Simulation summary

Within DFT (r2SCAN), ordered Hf0.25Zr0.75O2 (No. 115) (+2.4% uniaxial strain along [110]) (remark: doubtful) is found to have a hole mass (harmonic mean over directions) of 1.434 m_e.